DFT results

HSE06 hybrid DFT run on Be3Al2B3P3O18 (P-62c) finished: theoretical smallest direct band-gap energy Eg,dir = 7.82 eV, ρ_calc = 2.81 g/cc, ΔE vs. competing phases = 69 meV atom⁻¹